Calculated properties

At the PET-MAD-S 1.6+D3(BJ) (machine-learned potential) level, a neutral selenium-on-tellurium antisite (SeTe) in TeSe2 in P43212 (24-atom cell, Se-rich) shows an energy of formation of 0.89 eV.
According to MACE-MPA-0 (machine-learned potential), a neutral aluminum-on-gallium antisite (AlGa) in ordered Ga0.25Al0.75N in Pmn21 (32-atom cell, from the pure elements) has an energy of formation of -1.86 eV.
At the PET-OMat-S (machine-learned potential) level, a neutral Li interstitial in rock-salt PbTe in Fm-3m (32-atom cell, Te-rich) shows an energy of formation of -0.74 eV.
At the PBE+D3(BJ) level, a neutral carbon-on-aluminum antisite (CAl) (next to 1 C and 3 N) in Al6C3N2 in R-3m (33-atom cell, from the pure elements) (remark: doubtful: it includes the strain energy of another functional's geometry) shows an energy of formation of 5.41 eV.